First-principles data

Ag2Au3Zn3 in Immm was studied in DFT-PBEsol, where its formation energy equals -0.17 eV atom⁻¹.

Within DFT-r2SCAN, SrCdIn in C2/m, #12 is found to have a formation energy of -0.52 eV atom⁻¹.

Within DFT-r2SCAN, Nd2RhCu in P21/m, #11 is found to have a formation energy of -0.50 eV atom⁻¹.

Within DFT-r2SCAN, ZrTa2C in P4/nmm, #129 is found to have a formation energy of -0.49 eV atom⁻¹.

Within DFT-r2SCAN, Ca3SbBO3 in P63/mmc, #194 is found to have a formation energy of -2.60 eV atom⁻¹.

ordered Ga0.5Al0.5Sb in R3m, #160 was studied in DFT-HSE06, where its formation energy equals -0.27 eV atom⁻¹.

Within r2SCAN+U, Ba2CuScO4 in P4/mmm, #123 is found to have a formation energy of -2.87 eV atom⁻¹.

Li2CaSiO4 in I-42m, #121 was studied in r2SCAN+rVV10, where its formation energy equals -2.95 eV atom⁻¹.